Simulation summary

crystal; symmetry; case; expt.; functional; remark; result
(0001)-oriented α-Ga₂O₃ surface; R-3c; 9.0-Å-thick slab; bulk Ga2O3 (α (corundum), R-3c): smallest direct gap 5.3 eV; DFT-LDA; -; calculated smallest direct gap 2.928 eV
(11-20)-oriented Pb₂STe surface; R-3m; 6.7-Å-thick slab; -; HSEsol; -; calculated energy gap 0.20 eV
SiC; P-6m2; -; SiC (4H, P63mc): band gap 3.26 eV (indirect); PBE0@PBE; -; calculated energy gap 3.04 eV
SiGe; P6₃mc; neutral vacancy on the germanium sublattice (V_Ge) (site 2 of 2), 32-atom supercell, Ge-rich conditions; -; DFT (PBEsol); doubtful; formation energy E_f 2.33 eV
Mo₃WTe₈; Imm2; neutral molybdenum self-interstitial (Moᵢ), 24-atom simulation cell; -; DFT (PBE); -; calculated highest occupied to lowest unoccupied eigenvalue gap 0.000 eV
(11-20)-oriented BiMn surface; P6₃/mmc; 6.5-Å-thick slab; -; DFT (PBE); -; "mean nearest-neighbour distance 2.824 Å; separation of the film's two opposite outermost atomic planes 4.338 Å; minimum nearest-neighbour distance 2.779 Å"
(001)-oriented MoW₂Si₆ surface; C222; 19.9-Å-thick slab; -; r2SCAN meta-GGA; doubtful: it includes the strain energy of another functional's geometry; E_surf 2.12 J/m2
VRuO₄; P2₁/c; -; -; DFT (PBEsol); -; minimum nearest-neighbour distance 1.913 Å
GaAlAsP; I212121; Ge substituting for As, 1 in 8; -; DFT (PBE); -; "a 5.606 Å; cell length b 5.607 Å; cell parameter along the c axis 11.32 Å; average of the 4 shortest interatomic distances from the doping site 2.480 Å; relative change in mean atomic volume 0.262 %"
SnSSe; I4₁md; -; -; DFT (PBEsol); -; "a 7.485 Å; cell parameter along the c axis 10.60 Å"
B2 TlMg; Pm-3m; -; -; r²SCAN+D3(BJ); -; D(E) averaged from about 0.4 eV below to about 0.4 eV above EF 0.337 states/eV per atom
Sn₃HfS₄Se₄; Pm; -; -; HSE06@PBE; -; calculated smallest direct gap 1.464 eV
Y2AgAuTi4O12; Pm; -; -; MACE-MPA-0 (machine-learned potential); -; "modulus of rigidity (Hill average) 30.93 GPa; E_Hill 85.82 GPa; maximum phonon frequency at Γ (simulation cell) 727.9 1/cm; alloy formation enthalpy from the Pmn21 parent compounds YAuTi₂O₆ and YAgTi₂O₆ 2.296 meV atom⁻¹; Poisson's ratio (Voigt–Reuss–Hill average) 0.387; longitudinal wave velocity of the polycrystalline aggregate 5.337 km/s"
2H-WSSe; P6₃mc; -; -; PET-OMAD-S+D3(BJ) (machine-learned potential); -; formation energy per atom -0.80 eV/atom
(10-10)-oriented Co₂FeSi₆ surface; P-3m1; 13.0-Å-thick slab; -; WC; doubtful; D(E) averaged from about 0.2 eV below to about 0.2 eV above EF 0.598 states/eV per atom
Ru₃IrSe₈; R-3; -; -; DFT (PBEsol); -; "density 8.985 g cm⁻³; mean nearest-neighbour distance 2.451 Å; a 8.387 Å; cell parameter along the c axis 10.26 Å; average bond length from Ru to its 6 closest atoms 2.451 Å; average bond length from Ir to its 6 closest atoms 2.481 Å"
Ga₂PAs; P3m1; sulfur atom occupying a phosphorus lattice site (S_P), substitution level 1/9; -; DFT (PBE); -; "a 3.996 Å; cell parameter along the c axis 6.515 Å; average of the 4 shortest interatomic distances from the doping site 2.510 Å; relative change in mean atomic volume 1.302 %"
VHfO₄; I-4m2; -; -; rSCAN; -; magnetic moment per atom 0.17 μB per atom
(100)-oriented Si₃C₂Ge surface; I-4m2; 8.1-Å-thick slab; -; DFT (PBEsol); -; E_vac − EF 4.56 eV
K2BiSbTe4; C2/m; (010) surface, 11.2 Å film; -; DFT (PBEsol); -; ionization potential 4.37 eV
(100)-oriented NiCoGeSi surface; P2₁; 9.1-Å-thick slab; -; WC; -; E_vac − EF 4.50 eV
PbCO3; -; (010) film, about 8 Å thick, with Se for the outermost O; -; HSE06@PBE; -; E_vac − E_CBM 2.96 eV
NaLiTa2O6; R3; -; -; DFT (PBEsol); -; "density 7.148 g cm⁻³; mean nearest-neighbour distance 1.992 Å; a 5.345 Å; cell parameter along the c axis 13.74 Å; average bond length from Li to its 6 closest atoms 2.226 Å; average bond length from Na to its 6 closest atoms 2.429 Å"
(100)-oriented Cu₂Co surface; C2/m; 6.1-Å-thick slab; -; RPBE; -; magnetic moment per atom 0.52 μB per atom